r2SCAN gives S dopant at the fcc-Cu Σ27[11̄0](115) STGB (replacing Cu at the most open boundary site, coverage of one solute atom per 1.00 nm²) (remark: this method missed its lab check) a segregation energy from a substitutional site in bulk Cu (negative if bound) of -0.20 eV.

PBEsol ΔSCF on r2SCAN+rVV10 geometries predicts that an N atom (bonded to 2 C and Zr; one of 3 alike) of intact adsorbed Zr(NMe2)4 on amorphous Si₃N₄ surface with 4.3 NH₂ and 4.3 NH groups per nm² (θ = 0.86 nm⁻²) (remark: its lab check passed, but had no case like this; one small patch, and a learned potential made the glass; the surface is metastable, as it has a lower form; partly dissociated, with a bond stretched by over 18%; a bond of the surface opens) has a core-level N 1s binding energy (from the vacuum level of the adsorbate-free surface, calibrated to one measured line) of 402.37 eV and a core-level N 1s binding-energy shift (relative to the substrate's own line) of 1.20 eV.

LAK ΔSCF on r2SCAN geometries predicts that an Al atom (bonded to 4 O at 1.76 to 1.87 Å; bonded to the added O; 3.2 Å into the amorphous Al2O3 from the electrode's outer plane) at interstitial O (2.1 Å into the amorphous Al2O3 from the electrode's outer plane) in a stack of TiN(001)/a-Al₂O₃/TiN(001) stack with 5.2 extra O atoms per nm² (remark: atoms' shifts narrowly missed their lab check; one small model of the interface; the stack has a lower, rebuilt form; includes a wider rearrangement of the stack; atoms move off their sites; the shift's zero is unsure by a few tenths of an eV; the frozen core made Al's shifts 12% off in test molecules) has a core-level Al 2p binding-energy shift (relative to the mean line 3 to 5.5 Å from the metal in the amorphous Al2O3 without the defect) of 0.26 eV.

RPBE//rev-vdW-DF2 predicts that the reaction Al(CH3)2(Cp)* → Al(CH3)(Cp)* + CH3* on Al-terminated θ-CuAl2(001) (remark: this method puts whole depositions too far uphill; a bond is so stretched that an adsorbate may be little more than its pieces) has a reaction energy (each species adsorbed separately) of -0.60 eV.

rev-vdW-DF2//r2SCAN+rVV10 gives the reaction Al(CO)* + CO(g) → Al(CO)2* at a top Al atom (originally bonded to 5 F) on 5-fold site of α-AlF₃(011̄2) (surface unit cell of 1.92 nm²) (remark: not checked against measurements; a state may be metastable) a reaction energy of the ligand's uptake of 1.74 eV.

r2SCAN+rVV10 predicts that a surface Ir atom (bonded to 9 Ir, and to B of the adsorbate; 0.1 Å above the adsorbate-free surface's top heavy atom) beside intact adsorbed BCl3 on bare Ir(111) (coverage 0.98 per nm²) (remark: at best metastable, as a reacted form is lower) has a shortest bond length Ir-Ir of 2.70 Å, a longest bond length Ir-Ir of 2.77 Å and a bond length Ir-B (to the adsorbate) of 2.12 Å.

B2GP-PLYP-D3(BJ)//ωB97X-D3(BJ) predicts that the Ni + OAc dissociation channel of the isolated Ni(OAc) molecule (remark: not checked against measurements) has a bond dissociation energy at 0 K of 3.97 eV.

r2SCAN gives antisite Ga on the Zn sublattice complexed with an O interstitial (Ga_Zn–Oᵢ) in indium gallium zinc oxide (P2/m) (defect of net charge -1 at the O position 1.89–1.90 Å from 2 Ga atoms and 1.99–2.34 Å from 2 Zn atoms, row-wise Ga/Zn order) a Bader charge of O (one atom 3.7 Å from the defect's centre) of -1.30 e and a Bader charge of O (one atom 5.7 Å from the defect's centre) of -1.32 e.

r2SCAN predicts that an O atom (bonded to 2 In and 1 Ga at 1.86 to 2.07 Å) in amorphous In-Ga-Zn oxide (In:Ga:Zn = 3:1:2) (defect-free, quenched sample 5) (remark: such values missed their lab check; a learned potential made the glass) has a quadrupole coupling C_Q of ¹⁷O of 4.62 MHz and a field-gradient asymmetry η of 0.27.

ωB97X-D3(BJ) gives gaseous CoF(OH)⁻ (triplet, anion of: fluoro(hydroxo)cobalt) a Co-F distance of 1.824 Å, a Co-O distance of 1.836 Å and a F-Co-O angle of 176 degrees.

r2SCAN ΔSCF on r2SCAN+rVV10 geometries predicts that a C atom (bonded to H and 2 C; the 3rd highest in binding energy of 3 such; one of 2 alike) of gaseous toluene (free molecule) has a core-level C 1s binding energy (from the vacuum level, calibrated to one measured line) of 290.03 eV, a core-level C 1s binding-energy shift (relative to C bonded to 4 H in gaseous CH4) of -0.81 eV, an initial-state part of the C 1s shift (relative to C bonded to 4 H in gaseous CH4) of 0.58 eV and a final-state (screening) part of the C 1s shift (relative to C bonded to 4 H in gaseous CH4) of -1.39 eV.

r2SCAN+rVV10 predicts that H₂O adsorbed on α-cristobalite SiO₂(101) with 2.4 × 10¹⁴ OSiMe3 and 2.4 × 10¹⁴ OH per cm² (intact molecule, surface coverage 0.61 nm^-2) (remark: one of several forms of this termination) has a shortest hydrogen bond (O-H···O, from the surface's H to the acceptor) of 1.66 Å and a largest change in O-H bond length on adsorption of 0.013 Å.